Calculations on Ag7Zr6F31 (R-3, No. 148) (under uniaxial strain of +0.5% in the [11-20] direction) with r2SCAN+rVV10+SOC yield a conduction-band effective mass of 0.72 m_e.

Calculations on AlTiTaO6 (P42nm, No. 102) with DFT-PBEsol yield a conduction-band effective mass of 1.25 m_e.

With MS2, we obtain for TlIF6 (R-3m, No. 166) a conduction-band effective mass of 1.28 m_e.

With DFT-PBEsol, we obtain for SrAg2GeS4 (Pmn21, No. 31) a conduction-band effective mass of 0.20 m_e.